First-principles data

crystal, symmetry, system, method, calculated energy gap [eV]
C14H8AuBi6O2, P-1, at 3 GPa, TM, 0.0